Simulation summary

| compound | space group | system | method | remark | result |
|---|---|---|---|---|---|
| monoclinic intermetallic Pt3LiPd | P21/m | - | DFT-PBE | - | density of states within about 0.4 eV of the Fermi level 0.847 states/eV per atom |
| monoclinic zinc tin aluminum oxide (ZnSnAl4O8) | C2/m | - | DFT-PBEsol | - | volume 11 Å³ per atom |
| monoclinic O2Zr | P21/c | +2% uniaxial strain along [001], other dimensions held | DFT-PBE | doubtful | hole mass (harmonic mean over directions) 2.551 m_e |
| hexagonal C4SiTa6Ti | P-6m2 | - | DFT-PBE | - | density of states within about 0.4 eV of the Fermi level 0.577 states/eV per atom |